Calculated properties

When gaseous Mo(NtBu)(OH) (name: (tert-butylimido)(hydroxo)molybdenum) is calculated with G0W0@ωB97X-D3(BJ)//ωB97X-D3(BJ) (remark: not checked against measurements), the BE of occupied level 19 (levels counted from the highest, degeneracies grouped) is 26.6 eV and the BE of occupied level 20 (levels counted from the highest, degeneracies grouped) is 29.6 eV.

When gaseous MoCl(NMe2) (name: chloro(dimethylamido)molybdenum) is calculated with G0W0@ωB97X-D3(BJ)//ωB97X-D3(BJ) (remark: not checked against measurements), the BE of occupied level 19 (levels counted from the highest, degeneracies grouped) is 16.3 eV, the BE of occupied level 20 (levels counted from the highest, degeneracies grouped) is 20.5 eV, the BE of occupied level 21 (levels counted from the highest, degeneracies grouped) is 23.4 eV, the BE of occupied level 22 (levels counted from the highest, degeneracies grouped) is 23.4 eV and the BE of occupied level 23 (levels counted from the highest, degeneracies grouped) is 27.8 eV.

We ran G0W0@ωB97X-D3(BJ)//ωB97X-D3(BJ) on gaseous Mo(EtCp) (name: (ethylcyclopentadienyl)molybdenum) (remark: not checked against measurements) and found that its BE of occupied level 19 (levels counted from the highest, degeneracies grouped) is 20.2 eV, its BE of occupied level 20 (levels counted from the highest, degeneracies grouped) is 22.0 eV, its BE of occupied level 21 (levels counted from the highest, degeneracies grouped) is 24.5 eV and its BE of occupied level 22 (levels counted from the highest, degeneracies grouped) is 26.5 eV.

When gaseous Cu(OH)(Me-amd) (name: (N,N'-dimethylacetamidinato)(hydroxo)copper) is calculated with G0W0@ωB97X-D3(BJ)//ωB97X-D3(BJ) (remark: not checked against measurements), the BE of occupied level 19 (levels counted from the highest, degeneracies grouped) is 13.4 eV, the BE of occupied level 20 (levels counted from the highest, degeneracies grouped) is 13.8 eV, the BE of occupied level 21 (levels counted from the highest, degeneracies grouped) is 14.3 eV, the BE of occupied level 22 (levels counted from the highest, degeneracies grouped) is 14.3 eV, the BE of occupied level 23 (levels counted from the highest, degeneracies grouped) is 14.6 eV and the BE of occupied level 24 (levels counted from the highest, degeneracies grouped) is 14.7 eV.

When gaseous Pt(OH)(acac) (name: (acetylacetonato)(hydroxo)platinum) is calculated with G0W0@ωB97X-D3(BJ)//ωB97X-D3(BJ) (remark: not checked against measurements), the BE of occupied level 19 (levels counted from the highest, degeneracies grouped) is 17.4 eV, the BE of occupied level 20 (levels counted from the highest, degeneracies grouped) is 18.6 eV, the BE of occupied level 21 (levels counted from the highest, degeneracies grouped) is 19.9 eV, the BE of occupied level 22 (levels counted from the highest, degeneracies grouped) is 23.1 eV, the BE of occupied level 23 (levels counted from the highest, degeneracies grouped) is 24.4 eV and the BE of occupied level 24 (levels counted from the highest, degeneracies grouped) is 25.2 eV.

We ran G0W0@ωB97X-D3(BJ)//ωB97X-D3(BJ) on gaseous POI2 (name: diiodooxophosphorus) (remark: not checked against measurements) and found that its BE of occupied level 19 (levels counted from the highest, degeneracies grouped) is 31.0 eV.

When gaseous Rh(hfac)(CO)2 (name: dicarbonyl(hexafluoroacetylacetonato)rhodium) is calculated with G0W0@ωB97X-D3(BJ)//ωB97X-D3(BJ) (remark: not checked against measurements), the BE of occupied level 19 (levels counted from the highest, degeneracies grouped) is 17.1 eV, the BE of occupied level 20 (levels counted from the highest, degeneracies grouped) is 17.8 eV, the BE of occupied level 21 (levels counted from the highest, degeneracies grouped) is 18.7 eV, the BE of occupied level 22 (levels counted from the highest, degeneracies grouped) is 18.7 eV, the BE of occupied level 23 (levels counted from the highest, degeneracies grouped) is 19.7 eV and the BE of occupied level 24 (levels counted from the highest, degeneracies grouped) is 20.1 eV.

We ran G0W0@ωB97X-D3(BJ)//ωB97X-D3(BJ) on gaseous FeCl(CO)4 (name: tetracarbonylchloroiron) (remark: not checked against measurements) and found that its BE of occupied level 19 (levels counted from the highest, degeneracies grouped) is 17.6 eV, its BE of occupied level 20 (levels counted from the highest, degeneracies grouped) is 19.7 eV, its BE of occupied level 21 (levels counted from the highest, degeneracies grouped) is 20.2 eV, its BE of occupied level 22 (levels counted from the highest, degeneracies grouped) is 23.4 eV and its BE of occupied level 23 (levels counted from the highest, degeneracies grouped) is 35.8 eV.

When gaseous Cu(acac)(CNMe) (name: (acetylacetonato)(methyl isocyanide)copper) is calculated with G0W0@ωB97X-D3(BJ)//ωB97X-D3(BJ) (remark: not checked against measurements), the BE of occupied level 19 (levels counted from the highest, degeneracies grouped) is 17.0 eV, the BE of occupied level 20 (levels counted from the highest, degeneracies grouped) is 18.5 eV, the BE of occupied level 21 (levels counted from the highest, degeneracies grouped) is 19.2 eV, the BE of occupied level 22 (levels counted from the highest, degeneracies grouped) is 21.8 eV, the BE of occupied level 23 (levels counted from the highest, degeneracies grouped) is 23.2 eV and the BE of occupied level 24 (levels counted from the highest, degeneracies grouped) is 23.8 eV.